Cr3Au [Pm-3n] by AM05 -> density of states N(E) averaged over approximately EF ± 0.2 eV 1.131 states/eV per atom
indium bismuth antimonide In2Bi3Sb [No. 187], uniaxial strain ε = -1.5% along [0001] by SCAN (remark: doubtful: the k-mesh, or the interpolation on it, may be too coarse) -> density of states N(E) averaged over approximately EF ± 0.2 eV 0.509 states/eV per atom